First-principles data

According to PET-OMAD-S (machine-learned potential), tetragonal Ru₂YSrGe₂ (space group P4mm) has a formation energy of -0.59 eV per atom. According to optB88-vdW, tetragonal Cu₂NiSc₃ (space group P4/mmm) has a formation energy of -0.41 eV per atom. At the DFT-LDA level, tetragonal CaRbH₂F (space group P4/mmm) (remark: doubtful: it includes the strain energy of another functional's geometry) shows a formation energy of -1.57 eV per atom. At the r2SCAN meta-GGA level, trigonal Al₃GaN₂P₂ (space group P3m1) shows a formation energy of -0.63 eV per atom. At the GGA-PBEsol level, tetragonal Co₄WMoTi₆ (space group I4/mmm) shows a formation energy of -0.29 eV per atom. According to r2SCAN+rVV10, AgBO2 (space group C2/c) has a formation energy of -1.62 eV per atom. At the PET-MAD-S 1.6 (machine-learned potential) level, monoclinic In₂Sb₂Te₃Se₃ (space group Pm) (remark: doubtful: it includes the strain energy of another functional's geometry) shows a formation energy of -0.35 eV per atom. At the r2SCAN+rVV10 level, MnCN2 (space group R-3m) shows a formation energy of -0.37 eV per atom. According to r2SCAN meta-GGA, orthorhombic IrPdGeSi (space group Cmmm) has a formation energy of -0.21 eV per atom. According to HSE06 hybrid DFT, MgSc2O (space group R3m) (remark: doubtful: it includes the strain energy of another functional's geometry) has a formation energy of -1.47 eV per atom. According to WC, tetragonal Au₃Ni (space group I4/mmm) has a formation energy of 0.09 eV per atom. At the PET-MAD-S 1.6 (machine-learned potential) level, Ir7Sn (space group Fm-3m) shows a formation energy of 0.00 eV per atom. At the HSE06 hybrid DFT level, Cu2CoHfSe4 (space group I-42m) (remark: doubtful: it includes the strain energy of another functional's geometry) shows a formation energy of -0.73 eV per atom. According to PET-OMAD-S (machine-learned potential), rhombohedral Ga₅In₂P₃As₄ (space group R3m) has a formation energy of -0.28 eV per atom. At the GGA-PBEsol level, trigonal La₂SrSe₃ (space group P3̄m1) shows a formation energy of -2.03 eV per atom. At the HSE06 hybrid DFT level, trigonal Mo₂NbTa₃C₆ (space group P3m1) shows a formation energy of -0.43 eV per atom. According to GGA-PBEsol, Na2Ba2BiSb (space group P-4m2) has a formation energy of -0.75 eV per atom. At the HSE06 hybrid DFT level, cubic V₃MgN (space group Pm3̄m) (remark: doubtful: it includes the strain energy of another functional's geometry) shows a formation energy of -0.33 eV per atom. At the vdW-DF3-opt2 level, trigonal TaHfTiSe₆ (space group P3m1) shows a formation energy of -1.11 eV per atom. At the r2SCAN+D3(BJ)-ATM level, Zr2SSeTe2 (space group P3m1) shows a formation energy of -1.39 eV per atom. At the GGA-PBEsol level, tetragonal Co₈RhNi (space group P4/m) shows a formation energy of 0.04 eV per atom. At the PET-OMAD-S (machine-learned potential) level, tetragonal AlCuCl₄ (space group I4̄) shows a formation energy of -1.19 eV per atom. At the AM05 level, trigonal ordered Sn₀.₅Si₀.₅Pb₃ (space group P3m1) (remark: doubtful: it includes the strain energy of another functional's geometry) shows a formation energy of 0.35 eV per atom. At the HSE06 hybrid DFT level, La2O3 (space group R-3) (remark: doubtful: it includes the strain energy of another functional's geometry) shows a formation energy of -3.50 eV per atom. Experiment gives La2O3 (A-type, P-3m1) a formation enthalpy of -1793.7 kJ/mol (298 K).